Compound & Space group & Case & Method & Remark & Result \\
\hline
a-InGaZnO$_4$ (low density, 5.53 g/cc) & - & O atom (bonded to 1 Ga and 2 Zn; to 1 Ga and 3 Zn without the defect; 3.57 Å from the defect) at an O vacancy (charge 0; the missing O was bonded to 1 Ga and 3 Zn; nearest metals Zn at 1.7 Å, Ga at 1.8 Å, Zn at 2.2 Å, Zn at 3.3 Å and Zn at 3.5 Å) & r2SCAN & not checked against measurements; a learned potential made the glass; with the core hole its sign may differ & O 1s binding energy shift without final-state effects, relative to the O average in the defect-free film -0.83 eV; O 1s BE shift (initial state only, same atom, defective minus pristine) -0.36 eV \\
isolated neutral He–Zn atom pair & - & lowest electronic state found & scalar-relativistic r2SCAN & - & HOMO energy at 0.05 Å -4.56 eV; HOMO energy at 0.07 Å -4.50 eV; HOMO energy at 0.1 Å -4.46 eV; HOMO energy at 0.125 Å -4.43 eV; HOMO energy at 0.15 Å -4.38 eV; HOMO energy at 0.2 Å -4.28 eV \\
cubic copper & Fm$\bar{3}$m & pair of substitutional Mg and F atoms on the Cu sublattice, 108-site supercell, 1.90 Å apart, on lattice sites 2.53 Å apart, sharing 4 host neighbours & r2SCAN & - & change in total relaxation volume on association of the two defects 1.1 Å3; largest shift in position of any host atom 0.15 Å; partial charge on magnesium from Bader analysis 1.56 e; nearest Mg–Cu separation 2.59 Å; distance of the magnesium atom from its nominal lattice position 0.05 Å; partial charge on fluorine from Bader analysis -0.81 e \\
isolated neutral Te–Hf atom pair & - & lowest electronic state found, relative to the separate atoms & scalar-relativistic LDA & not checked against measurements & pair potential V(r) at r = 0.4 Å 8180.3 eV; pair potential V(r) at r = 0.45 Å 5627.2 eV; pair potential V(r) at r = 0.5 Å 3993.8 eV; pair potential V(r) at r = 0.6 Å 2165.4 eV; pair potential V(r) at r = 0.7 Å 1234.3 eV; pair potential V(r) at r = 0.8 Å 725.3 eV \\
α-aluminum oxide & - & Fe$_{Al}$, charge -2, spin 3/2, about C3 symmetry, nucleus: Al with 6 O at 1.80 to 2.09 Å, 2.76 Å from the atom with the most spin, mean of 3 alike & PBEsol on HSE06 geometries & - & quadrupole coupling constant C$_Q$(²⁷Al) -3.05 MHz; atomic spin population (Voronoi partitioning) 0.000 electrons \\
Ti-site-substituted SrTiO$_3$ in the perovskite structure (1 Zr per 4 f.u.) & - & (111) film at -2% biaxial strain, space group P1, pseudocubic axes a ≤ b ≤ c & LDA & the same calculation in r2SCAN+rVV10 missed its lab check; for one orientation of the dopants; the cell is polar, so this may be a frozen ferroelectric's response; r2SCAN+rVV10 missed a lab check of how strain shifts anatase's soft mode; omits the quantum motion that keeps real SrTiO3 non-polar & polar soft-mode frequency ω$_{SM}$ along a 67 cm⁻¹; soft-mode frequency along the b axis 67 cm⁻¹; soft-mode frequency (E ∥ c) 141 cm⁻¹; soft-mode dielectric strength normalised to the sum over all polar phonons (E ∥ a) 0.38; relative weight of the soft mode in the phonon part of the permittivity (E ∥ b) 0.10; fractional soft-mode contribution to ε$_{ion}$ along c 0.32 \\
H/4H-SiC(0001) (1 ML, Si on-top sites) & - & band of the Si-H stretch of SiH bonded to three C (5 modes per cell) at the reacting site before the step Si-H* + HfCl4 → Si-HfCl3* + HCl, 1.0 nm² cell & rev-vdW-DF2 & - & intensity-weighted band centre (harmonic) 2119 cm⁻¹ \\
a-SiO$_2$ slab with 4.1 surface OH per nm² & - & reaction O-H* + Hf(OtBu)4 → O-Hf(OtBu)3* + tBuOH (Hf(OtBu)4 = tetrakis(tert-butoxo)hafnium) at a full inhibitor layer of butylphosphonic acid (bound by BuPO3H2 + OH* → PC4H10O3* + H2O; 3.4 per nm²), 1.45 nm² cell & r2SCAN+rVV10 & not checked against measurements; crowded by its periodic images; from a constrained structure, not a true saddle; one patch of a glass that a learned potential made; other bonds change too; the slab has a lower form & E$_a$ from the adsorbed state 6.87 eV \\
bixbyite indium(III) oxide & Ia$\bar{3}$ & V$_{In}$, charge -2, spin 1/2, on the In site with 6 O at a mean 2.19 Å, about C1 symmetry, nucleus: O with 3 In at 2.20 to 2.28 Å, with the most spin & DD-PBE0 on HSE06 geometries & this charge is never the stable one & Fermi contact hyperfine coupling a$_{iso}$ of ¹⁷O -48.4 MHz; electron–nuclear dipolar coupling constant T for ¹⁷O (A∥ = A$_{iso}$ + 2T) -124 MHz; ¹⁷O quadrupolar coupling constant C$_Q$ -13.9 MHz; atomic spin population (Voronoi partitioning) 0.851 electrons \\
Pca2₁ HfO$_2$ with 6.25% Dy on cation sites, compensated by vacancies on 1.56% of O sites & - & stress-free, one quasi-random Hf30Dy2O63 cell, uniform polarization reversal with oxygen crossing the cation planes, through Pbcm & r2SCAN & the same calculation in r2SCAN+rVV10 missed its lab check; real films switch at far lower fields & intrinsic coercive field from the maximum slope of the switching path, forward 19.3 MV/cm; intrinsic switching field from the maximum slope of the energy path, backward 19.0 MV/cm \\
clean Ru(0001) surface & - & reaction [C11H19O2]* + Ru(tmm)(CO)3 → [C11H19O2]Ru(tmm)(CO)2* + CO (Ru(tmm)(CO)3 = tricarbonyl(trimethylenemethane)ruthenium) at a full inhibitor layer of 2,2,6,6-tetramethyl-3,5-heptanedione (enol) (bound by Hthd → C11H19O2* + ½ H2; 1.9 per nm²), 1.57 nm² cell, gas at 10 Pa & transition-state theory on rev-vdW-DF2//r2SCAN+rVV10 & not checked against measurements; an unconfirmed saddle; with estimated vibrations & log10 of the net turnover frequency in s⁻¹ at 150 °C, neglecting competing reactions -20.1; log10 of the net turnover frequency in s⁻¹ at 250 °C, neglecting competing reactions -16.5; log10 of the net turnover frequency in s⁻¹ at 350 °C, neglecting competing reactions -14.0 \\
wurtzite zinc(II) oxide & - & Au$_{Zn}$, charge -1, Au relaxed off the site, no free-carrier scattering, 1e20 defects/cm³ & HSE06 (partly with r2SCAN force constants) + T-matrix and Boltzmann transport & the same calculation in r2SCAN missed its lab check on dopants that give free carriers & average defect scattering rate of 1.5 THz phonons from mass contrast alone 8.1 ns⁻¹; average defect scattering rate of 2 THz phonons from mass contrast alone 68 ns⁻¹; average defect scattering rate of 3 THz phonons from mass contrast alone 34 ns⁻¹; average defect scattering rate of 4 THz phonons from mass contrast alone 29 ns⁻¹ \\
amorphous mixed oxide of indium, gallium and zinc in the atomic proportions 1:3:2 & - & Ga atom (bonded to 4 O; 3.69 Å from the defect) at an O vacancy holding one H (charge -1; as H on metal; the missing O was bonded to 3 Ga; nearest metals Ga at 1.4 Å, In at 2.1 Å, Zn at 2.4 Å, Ga at 3.3 Å and Ga at 3.4 Å) & r2SCAN & such values missed their lab check; a learned potential made the glass; metals trap two of the electrons, and in HSE06 such forms are almost never as stable as charge +1; the sign means little, as η is near 1 & ⁷¹Ga C_Q -9.8 MHz; EFG asymmetry parameter η 0.92 \\
orthorhombic Lu$_3$Pd$_2$Ga$_9$ & Immm & r2SCAN structure, axes a < b < c & r2SCAN + Boltzmann transport with a constant relaxation time & this method missed its lab check on Hall coefficients for a constant mean free path; a component's sign depends on the scattering that is assumed & ordinary Hall coefficient R$_0$ at 295 K in a weak field parallel to a (negative for electron-like carriers) 6.03 ×10⁻¹⁰ m³/C; ordinary low-field Hall coefficient R$_H$ for B ∥ b at 295 K (negative for electrons) 4.58 ×10⁻¹⁰ m³/C; ordinary Hall coefficient R$_0$ in the low-field limit (T = 295 K, H ∥ c, negative for electrons) 5.10 ×10⁻¹⁰ m³/C; direction-averaged ordinary low-field Hall coefficient R$_H$ at 295 K (negative for electrons) 5.24 ×10⁻¹⁰ m³/C \\
Σ3 [1$\bar{1}$0] (55$\bar{1}$)/(117) asymmetric tilt boundary in CsCl-type IrAl & - & - & RPBE & not checked against measurements; a lower structure may exist & interfacial work of separation 3.12 J/m^2 \\
the gas-phase reaction Hf(N(CH3)2)4 + SiH(NH2)3 → HfH(N(CH3)2)3 + Si(NH2)3(N(CH3)2) & - & second reactant: a molecular model of a hydride on nitride; surface modeled: silicon nitride & collision-limit rate theory on r2SCAN-D4//ωB97X-D3(BJ) & not checked against measurements; no saddle was found, and the real rate may be far lower & log10 of the upper-bound bimolecular rate constant in cm³/(molecule·s) at 100 °C (high-pressure limit) -13.9; log10 of the upper-bound bimolecular rate constant in cm³/(molecule·s) at 200 °C (high-pressure limit) -13.0; log10 of the upper-bound bimolecular rate constant in cm³/(molecule·s) at 300 °C (high-pressure limit) -12.4; log10 of the upper-bound bimolecular rate constant in cm³/(molecule·s) at 400 °C (high-pressure limit) -12.0 \\
complexation reaction [AuI(H$_2$O)] + I⁻ ⇌ [AuI$_2$]⁻ + H$_2$O in aqueous solution & - & - & ωB97M-V/SMD//B3LYP-D4 with 12 explicit outer waters & this method missed its lab check; the method's mean absolute error on like measurements is 1.8 log units & decadic logarithm of the complexation constant at 25 °C 10.4; standard-state reaction Gibbs free energy (25 °C) -59.2 kJ/mol \\
short-circuited CoAl(110)/Hf$_{0.5}$Zr$_{0.5}$O$_2$(001)/CoAl(110) capacitor with a ferroelectric Pca2_1 film & - & 8 cation planes thick, ordered alloy, CsCl-type CoAl strained to fit the film, abrupt single-domain model, polarization counted from cubic fluorite & spin-polarized r2SCAN+rVV10 on geometries relaxed without spin & the same calculation in r2SCAN+rVV10 missed its lab check; the electrode is strained by up to 6.9%; sensitive to spin; includes any change in the interface's bonding & electron barrier with polarization pointing away from the electrode minus that with it pointing toward the electrode -0.95 eV \\
gaseous FeOF2⁻ & - & sextet, anion of: difluorooxoiron & r2SCAN-D4//ωB97X-D3(BJ) & the quartet is spin-contaminated, so the true gap may differ much & ΔE$_{elec}$ (quartet − sextet) 0.37 eV \\
Ga$_2$O$_3$ in the amorphous state & - & defect-free & HSE06 on r2SCAN geometries & such values missed their lab check; a learned potential made the glass & ¹⁷O NMR quadrupolar coupling C_Q (mean absolute value, averaged over 4 melt-quench models) 5.23 MHz; mean ¹⁷O QCC magnitude (C_Q, lowest of 4 quenched configurations) 5.14 MHz; mean absolute C_Q(¹⁷O), max. of 4 quenched samples 5.33 MHz; scatter (1σ) of the mean size of the quadrupole coupling C_Q of ¹⁷O (over 4 quenched samples) 0.08 MHz; mean size of the quadrupole coupling C_Q of ⁷¹Ga (mean over 4 quenched samples) 16.9 MHz; mean size of the quadrupole coupling C_Q of ⁷¹Ga (lowest of 4 quenched samples) 16.6 MHz \\
the transition state of the gas-phase ligand exchange SiF4 + AlH(CH3)2 → SiHF3 + Al(CH3)2F & - & singlet path, step 2 of 2 & ωB97X-D3(BJ) & - & Si-F internuclear distance for the bond broken in going from reactants to products 1.79 Å; Si–F Mayer BO (bond cleaved in the reaction) 0.64; Al-H internuclear distance for the bond broken in going from reactants to products 1.75 Å; Al–H Mayer BO (bond cleaved in the reaction) 0.42; separation of the silicon and hydrogen atoms between which the reaction forms a bond 1.62 Å; Si–H Mayer BO (bond made in the reaction) 0.55 \\
aqueous conversion of [Cu(C2HO4)(H2O)2] (roughly seesaw, singlet, ligand bound by 2 carboxyl O, protonated at carboxyl O) to [Cu(C2HO4)(H2O)] (T-shaped, singlet, ligand bound by 2 carboxyl O, protonated at carboxyl O) & - & balanced by liquid water; ligand, in any protonation state: oxalate & LC-ωPBE-D3(BJ)/SMD//B3LYP-D4 with no outer waters & not checked against measurements & standard ΔG at 25 °C -6.1 kJ/mol \\
protolytic equilibrium [BF$_2$(OH)(H$_2$O)] ⇌ [BF$_2$(OH)$_2$]⁻ + H⁺ in aqueous medium & - & - & DLPNO-CCSD(T)/CBS//B3LYP-D4 plus ωB97M-V/SMD solvation with no outer waters and a literature proton hydration energy & the same calculation in ωB97M-V/SMD missed its lab check; the method's mean absolute error on like measurements is 4.4 log units & negative base-10 logarithm of the acid dissociation constant at 25 °C 0.1 \\
SiO$_2$-covered Si(110) & - & O vacancy (charge 0; 4.7 Å into the amorphous SiO2 from the interface; nearest its centre are Si at 1.1 Å, Si at 1.4 Å and O at 2.1 Å) in a stack & PBEsol on HSE06 geometries & atoms' shifts narrowly missed their lab check; one small model of the interface & initial-state O 1s XPS shift produced by the defect at a single atomic site 3.3 Å from its center -0.02 eV; initial-state Si 2p XPS shift produced by the defect at a single atomic site 3.4 Å from its center 0.03 eV; initial-state Si 2p XPS shift produced by the defect at a single atomic site 3.6 Å from its center 0.03 eV; initial-state O 1s XPS shift produced by the defect at a single atomic site 3.6 Å from its center -0.07 eV; initial-state Si 2p XPS shift produced by the defect at a single atomic site 3.7 Å from its center -0.08 eV \\
(Si, Sn)-codoped t-ZrO$_2$ (P42/nmc) with dopants on 6.25% and 6.25% of cation sites, respectively & - & stress-free, one quasi-random Zr28Si2Sn2O64 cell & r2SCAN+rVV10 & the tetragonal cell is distorted, and is tetragonal only on average & volume per cation site 33.61 Å3 \\
slab model of the monoclinic HfO$_2$ (010) surface (P21/c, free-standing, 6 cation layers) & - & with 2 H2O taken up on each face per 26 Å² cell & one-shot HSE06 on r2SCAN+rVV10 orbitals and geometries & the same calculation in r2SCAN+rVV10 missed its lab check & surface energy σ (mean of both faces, relative to the crystal and free H2O at 0 K) -0.11 J/m^2; E$_{ads}$ per H$_2$O on the clean slab (negative if exothermic) -1.267 eV \\
amorphous mixed oxide of indium, gallium and zinc in the atomic proportions 1:2:1 & - & H atom (neighbours Zn at 1.70 Å (which has 3 O), Zn at 1.71 Å (3 O); nearest O at 2.87 and 2.87 Å) at an O vacancy holding one H (charge +1; as H on metal; the missing O was bonded to 1 Ga and 3 Zn; nearest metals Zn at 1.7 Å, Zn at 1.9 Å, Zn at 2.1 Å, Ga at 2.7 Å and In at 3.5 Å) & LAK on r2SCAN geometries & such values missed their lab check, which had only other elements; a learned potential made the glass & NQCC C_Q for ²H 0.050 MHz; EFG asymmetry parameter η 0.71 \\
bond scission of adsorbed CHCCCH$_2$CHCO that gives CHCCCH$_2$CHC* and O* on rhodium (211) & - & - & RPBE//rev-vdW-DF2 & - & forward activation barrier from the adsorbed reactant 1.48 eV \\
3R-MoS2 & R3m & As on Mo's site & r2SCAN+rVV10 with HSE06 band edges & this method missed its lab check & maximum stable charge state, q$_{max}$ 0.00 e \\
wurtzite gallium(III) nitride & P6$_3$mc & Co$_{Ga}$, net spin 5 μB at charge +1 and 4 μB at charge 0 & r2SCAN & such barriers missed their lab check, and real ones can be far lower & classical electron trapping barrier from configuration-coordinate potential energy curves, defect charge +1 before capture 2.25 eV; classical activation energy for hole capture at charge 0, from the CC diagram 0.03 eV; hole capture barrier from Marcus theory (initial charge state 0) 0.03 eV \\
interstitial O$_2$ molecule in amorphous In-Ga-Zn oxide (In:Ga:Zn = 10:1:1) & - & at a site beside a void where it rests at charge 0 as a triplet O2 molecule, with O bonded to In at 2.64 Å, and O bonded to no metal & r2SCAN & a learned potential made the glass; not checked against measurements, and a related check on crystals missed; one site in one model & (−1/0) defect level below the bottom of the conduction band 0.28 eV \\
cubic aluminum antimonide & F$\bar{4}$3m & F$_{Sb}$ & DD-RSH-CAM & - & nearest-neighbor F-Al distance (charge state +2) 1.91 Å; fluorine displacement from the lattice site in the +2 charge state 1.12 Å; nearest-neighbor F-Al distance (charge state 0) 1.89 Å; fluorine displacement from the lattice site in the 0 charge state 1.37 Å; nearest-neighbor F-Al distance (charge state -2) 1.79 Å; fluorine displacement from the lattice site in the -2 charge state 1.33 Å \\